DFT results

trigonal Nb2SrBa3O9 (space group P-3m1), Hf_{Nb} center, on 1 of 4 sublattice sites by DFT-r2SCAN (remark: doubtful) -> substitution energy 0.9 eV
VTaCSi (space group P-3m1), neutral Ta vacancy, 32-atom cell by MS0 -> density of states within about 0.4 eV of the Fermi level 0.396 states/eV per atom
Ni2Ge (space group P63/mmc) by DFT (LDA) -> density of states within about 0.4 eV of the Fermi level 0.550 states/eV per atom
monoclinic Cd2Au6Mn (space group C2/m) by DFT-r2SCAN (remark: not the ground state; doubtful: it includes the strain energy of another functional's geometry) -> formation energy -0.2 eV/atom
monoclinic TlCaBr3 (space group P21/m), nanosheet, 2L by DFT (LDA) -> ionization potential 6.6 eV
hexagonal YKO2(11-20) (space group P63/mmc), slab thickness = 8.6 Å by DFT-HSE06 -> surface energy 1.1 J/m2
orthorhombic NiInO3 (space group Pnma) by r2SCAN+rVV10 -> density of states within about 0.4 eV of the Fermi level 0.147 states/eV per atom, spin polarisation near the Fermi level 99.01 %, largest spin moment on one atom 0.964 μB
tetragonal TiHfGe (space group I4/mmm), B_{i}⁰ center, 30-atom supercell, elemental reference states by optB88-vdW (remark: doubtful: it includes the strain energy of another functional's geometry) -> formation energy -0.4 eV
triclinic Al2CuTi (space group P1), Cu_{Al}⁰ center (next to 9 Al and 3 Cu), 36-atom simulation cell by DFT-r2SCAN -> mean outward shift of the defect site's first shell of neighbours -0.035 Å, largest shift of a host atom 0.066 Å
orthorhombic In2S3 (space group Cmc21) by rVV10 -> electron effective mass 0.12 m_e
trigonal ordered Sc0.5In0.125Ga0.375N (space group P3m1), V_{Sc}⁰ center (site 4 of 4), 48-atom simulation cell by r2SCAN+D3(BJ) -> net spin moment of the cell 3 μB, largest spin moment on one atom 0.696 μB
monoclinic InCdAgS3 (space group Cm) by DFT-HSE06 -> calculated band gap 1.3 eV
tetragonal NbTiPb2O6 (space group P4/mmm), Bi_{Pb} center, on 1 of 8 sublattice sites by DFT-r2SCAN -> substitution energy 2.0 eV
monoclinic WNb2S6 (space group C2/m), nanosheet, 1L by r2SCAN+D3(BJ) -> formation energy -1.0 eV/atom
monoclinic ordered Hf0.6Zr0.4S0.2Se1.8 (space group Cm), nanosheet, 2L by HSE06+D3 -> cleavage energy 0.3 J/m2
NbSn3S8 (space group C2/m) by HSE06+D3(BJ) -> density of states within about 0.4 eV of the Fermi level 0.136 states/eV per atom